Computed values

Compound; System; Functional; Remark; Change in adsorption energy relative to the clean surface (positive = weaker binding) [eV]
SiH₃SiHSiH₃ on Si-terminated TaSi₂(101̄2) with 7.9 Br atoms per nm² preadsorbed; in-plane cell area 1.53 nm²; RPBE//rev-vdW-DF2; "the same calculation in rev-vdW-DF2 missed its lab check on clean surfaces; the surface itself rearranges; an adsorbed state may be short-lived; an adsorbate has partly split; the layer has a lower arrangement that the search missed; may include a further rebuilding of the surface"; 2.19
CH3 adsorbed on Co/Si-terminated CoSi(100) precovered with 2.6 acac per nm²; 1.56 nm² cell, acac: acetylacetonate; RPBE//rev-vdW-DF2; "the same calculation in rev-vdW-DF2 missed its lab check on clean surfaces; the clean surface's cell may differ in width"; 0.93
BH₃(ad) on an Ir(111) slab preloaded with 1.9 acac ligands per nm²; 1.61 nm² cell, acac: acetylacetonate; RPBE//rev-vdW-DF2; "the same calculation in rev-vdW-DF2 missed its lab check on clean surfaces; the clean surface's cell may differ in width"; 0.27
Ni(CH2CHCH2)Cp adsorbed on Ni/Si-terminated NiSi(111) precovered with 5.2 Cl per nm²; 1.16 nm² cell; optB88-vdW//rev-vdW-DF2; "the same calculation in rev-vdW-DF2 missed its lab check on clean surfaces; the search may have missed a lower arrangement of the layer; it binds differently on the clean surface"; 1.18
adsorbed BH₂ on Ru(0001) bearing 1.3 preadsorbed 1,1,1,5,5,5-hexafluoroacetylacetonate (hfac) groups per nm²; 1.59 nm² cell, hfac: hexafluoroacetylacetonate; RPBE//rev-vdW-DF2; "the same calculation in rev-vdW-DF2 missed its lab check on clean surfaces; the clean surface's cell may differ in width"; -0.01
CH3 adsorbed on Mo(110) precovered with 1.1 PhMe per nm²; in-plane cell area 1.75 nm²; rev-vdW-DF2; "this method missed its lab check on clean surfaces; the clean surface's cell may differ in width"; 0.03
atomic H adsorbed on Al-terminated RuAl(100) precovered with 3.1 (Cp) per nm²; 1.61 nm² cell; r2SCAN+rVV10//rev-vdW-DF2; "the same calculation in rev-vdW-DF2 missed its lab check on clean surfaces; the clean surface's cell may differ in width"; -0.15
chemisorbed I atom on acac-modified Rh(111) (ligand density 1.9 nm⁻²); 1.57 nm² cell, acac: acetylacetonate; optB88-vdW//rev-vdW-DF2; "the same calculation in rev-vdW-DF2 missed its lab check on clean surfaces; the clean surface's cell may differ in width"; -0.01
SiH adsorbed on Si-terminated Mo3Si(110) precovered with 8.9 C per nm²; 1.35 nm² cell; RPBE//rev-vdW-DF2; "the same calculation in rev-vdW-DF2 missed its lab check on clean surfaces; the surface itself rearranges; the layer rearranges into a higher form than its reference, and a lower one may exist; an adsorbed state may be short-lived; may include a further rebuilding of the surface"; 0.74
Al(CH₃)₂* on acac-precovered NiAl(110) (mixed Al–Ni termination, 2.4 acac ligands/nm²); 1.64 nm² cell, acac: acetylacetonate; rev-vdW-DF2; "this method missed its lab check on clean surfaces; the clean surface's cell may differ in width"; -0.16
SiH₃N(CH₃)₂ adsorbed on the Mo-precovered (19.4 nm⁻²), Si-terminated (112) surface of tetragonal MoSi₂; in-plane cell area 1.24 nm²; optB88-vdW//rev-vdW-DF2; "the same calculation in rev-vdW-DF2 missed its lab check on clean surfaces; the surface itself rearranges; the layer rearranges into a lower form than its reference; an adsorbed state may be short-lived; it may split as it lands; it binds differently on the clean surface"; -2.34